Calculated properties

Compound; Space group; Case; Functional; Calculated band gap Eg [eV]
Sc2BiSb5S12; P1; -; r2SCAN+SOC; 1.6
pseudocubic Si3P4; P-43m; +1.5% biaxial strain in the (110) plane; PBE0-1/3; 2.1